According to HSE, Pt on the Cu site (next to 5 In and 9 Ni) in Ni₅Cu₃In₄ in P3m1, No. 156 (1 in every 9 substituted) has a substitution energy of -0.73 eV.

According to r²SCAN, the Ni₆Ga₈Al (0001) surface in R-3, No. 148 (9.7 Å slab) has a surface energy per unit area of 1.59 J m⁻².

At the DFT-LDA level, Sr₂AgSbO₆ in I4/m, No. 87 shows an electron band mass of 1.08 m_0.

According to GGA-PBEsol, the ScTiCu₄Al₂ (1 1 0) surface in I4₁/amd, No. 141 (4.3 Å slab) has an average DOS within approximately ±0.2 eV of the Fermi level of 0.832 states/eV per atom.

At the HSE level, In substituting for Cu in delafossite CuAlO2 in R-3m (1 in 7) shows a calculated maximum gap around the Fermi energy of 1.579 eV and a calculated E_gap (HOMO-LUMO) of 1.579 eV.

At the HSE level, the MgZrNi₂Bi₂ (1 1 0) surface in I-42d, No. 122 (8.7 Å slab) shows a calculated smallest direct gap of 0.326 eV.

At the HSE level, Zr₂TiC in P-6m2, No. 187 (remark: doubtful: the average over energy may be far from the value at the Fermi level itself, and can even change the other way) shows an average DOS within approximately ±0.4 eV of the Fermi level of 0.519 states/eV per atom.

According to r²SCAN, Lu₃ScO₆ in R-3, No. 148 has a calculated maximum gap around the Fermi energy of 4.774 eV and a calculated E_gap (HOMO-LUMO) of 4.774 eV.

According to GGA-PBEsol, HfPdGa₂ in Pnma, No. 62 has a lowest zone-centre optic mode frequency (negative when imaginary) of 67.42 cm^-1.

At the PBEsol+DMFT level, Pt substituting for Ni in Rh2NiSn in Fm-3m (1 in 8) shows a largest long-lived d-shell local moment in the paramagnetic state of 0.843 μB and a largest instantaneous d-shell magnetic moment of 1.161 μB.

According to HSE, a neutral Al vacancy (site 1 of 9) in Pt5NiAl9 in P3m1 (45-atom cell) has an average DOS within approximately ±0.4 eV of the Fermi level of 0.200 states/eV per atom.

According to GGA-PBEsol, Ti on the Ca site in Ca₂PtNi₃ in R-3m, No. 166 (1 in every 8 substituted) has an average DOS within approximately ±0.4 eV of the Fermi level of 0.826 states/eV per atom.

At the r²SCAN level, Ti₂PtAl₃ in Cmmm, No. 65 shows a ΔEf of -0.72 eV/atom.

At the DFT-LDA level, Ag₂IrF₆ in P-31m, No. 162 shows an average DOS within approximately ±0.4 eV of the Fermi level of 0.673 states/eV per atom, a spin polarization P close to the Fermi level of -33.95 % and a largest single-site spin moment (m_max) of 0.657 μB.

According to GGA-PBEsol, Zn substituting for Ni (5-fold site) in TiNi2Si3 in I4/mmm (1 in 16) (remark: doubtful: it relaxed to a cell whose proportions differ from the given one's by over 8%) has an average DOS within approximately ±0.4 eV of the Fermi level of 0.452 states/eV per atom.

At the BEEF-vdW level, Nb on the W site in WP₂ in C2/m, No. 12 (1 in every 12 substituted) shows an average DOS within approximately ±0.4 eV of the Fermi level of 0.347 states/eV per atom.